Calculated properties

PBEsol + Boltzmann transport with a constant mean free path run on Ru7B3 [P6_3mc], crystal structure from r2SCAN (remark: the same calculation in r2SCAN missed its lab check) finished: apparent carrier density from the size of the mean Hall coefficient at 295 K = 2.57 ×10²² cm⁻³, Hall mobility at 295 K per nm of mean free path = 1.66 cm²/(V s)
HSE06 + Boltzmann transport with a constant mean free path run on Nb3Ga2 [P4/mbm], crystal structure from r2SCAN (remark: the same calculation in r2SCAN missed its lab check; so anisotropic that a polycrystal's value can lie far from the mean) finished: apparent carrier density from the size of the mean Hall coefficient at 295 K = 2.13 ×10²² cm⁻³, Hall mobility at 295 K per nm of mean free path = 1.57 cm²/(V s)
PBEsol + Boltzmann transport with a constant mean free path run on NiRhP [P4/nmm], crystal structure from r2SCAN (remark: the same calculation in r2SCAN missed its lab check) finished: apparent carrier density from the size of the mean Hall coefficient at 295 K = 5.89 ×10²² cm⁻³, Hall mobility at 295 K per nm of mean free path = 0.352 cm²/(V s)
r²SCAN + Boltzmann transport with a constant mean free path run on Mg2Ir5AlB2 [P4/mbm], r2SCAN structure (remark: this method missed its lab check; so anisotropic that a polycrystal's value can lie far from the mean) finished: apparent carrier density from the size of the mean Hall coefficient at 295 K = 3.58 ×10²² cm⁻³, Hall mobility at 295 K per nm of mean free path = 1.15 cm²/(V s)
r²SCAN + Boltzmann transport with a constant mean free path run on half-Heusler MgPtSb, crystal structure from r2SCAN (remark: this method missed its lab check) finished: apparent carrier density from the size of the mean Hall coefficient at 295 K = 2.56 ×10²² cm⁻³, Hall mobility at 295 K per nm of mean free path = 2.12 cm²/(V s)
r²SCAN + Boltzmann transport with a constant mean free path run on Lu2CoGa8 [P4/mmm], r2SCAN structure (remark: this method missed its lab check; so anisotropic that a polycrystal's value can lie far from the mean) finished: apparent carrier density from the size of the mean Hall coefficient at 295 K = 2.17 ×10²² cm⁻³, Hall mobility at 295 K per nm of mean free path = 2.06 cm²/(V s)
r²SCAN + Boltzmann transport with a constant mean free path run on jacutingaite (HgPt2Se3), crystal structure from r2SCAN (remark: this method missed its lab check; the bands' parts of the mean Hall coefficient nearly cancel, so unequal scattering could change even its sign) finished: apparent carrier density from the size of the mean Hall coefficient at 295 K = 0.287 ×10²² cm⁻³, Hall mobility at 295 K per nm of mean free path = 2.62 cm²/(V s)
r²SCAN + Boltzmann transport with a constant mean free path run on SrAg5 [P6/mmm], crystal structure from r2SCAN (remark: this method missed its lab check) finished: apparent carrier density from the size of the mean Hall coefficient at 295 K = 3.47 ×10²² cm⁻³, Hall mobility at 295 K per nm of mean free path = 1.52 cm²/(V s)
r²SCAN with spin–orbit coupling + Boltzmann transport with a constant mean free path run on HfRhSn [P-62c], r2SCAN structure (remark: the same calculation in r2SCAN missed its lab check; so anisotropic that a polycrystal's value can lie far from the mean) finished: apparent carrier density from the size of the mean Hall coefficient at 295 K = 0.496 ×10²² cm⁻³
LAK + Boltzmann transport with a constant mean free path run on Pd2PbBi [Cm], r2SCAN cell and atomic positions, with b > a > c (remark: the same calculation in r2SCAN missed its lab check; the mean Hall coefficient's sign depends on the scattering that is assumed) finished: apparent carrier density from the size of the mean Hall coefficient at 295 K = 8.37 ×10²² cm⁻³, Hall mobility at 295 K per nm of mean free path = 0.372 cm²/(V s)
r²SCAN + Boltzmann transport with a constant mean free path run on SrNi2P2 [I4/mmm], crystal structure from r2SCAN (remark: this method missed its lab check; the bands' parts of the mean Hall coefficient nearly cancel, so unequal scattering could change even its sign; so anisotropic that a polycrystal's value can lie far from the mean) finished: apparent carrier density from the size of the mean Hall coefficient at 295 K = 111 ×10²² cm⁻³, Hall mobility at 295 K per nm of mean free path = 0.0527 cm²/(V s)
r²SCAN + Boltzmann transport with a constant mean free path run on Heusler Ni2HfSn, crystal structure from r2SCAN (remark: this method missed its lab check) finished: apparent carrier density from the size of the mean Hall coefficient at 295 K = 1.96 ×10²² cm⁻³, Hall mobility at 295 K per nm of mean free path = 2.34 cm²/(V s)